IrTeI (space group P2_1/m, monoclinic) by r2SCAN+rVV10 -> theoretical density 8.67 g/cm3, ΔE vs. competing phases 51 meV per atom, atomisation energy per atom 4.06 eV per atom